Ir₃Zn (R-3m) | r2SCAN | magnetic moment 0.00 μB per atom
LuCuIn (P-62m) | r2SCAN | density 9.81 g/cm³ | energy above competing phases 8 meV/atom | cohesive energy 3.98 eV/atom | states at Fermi level 0.36 per eV per atom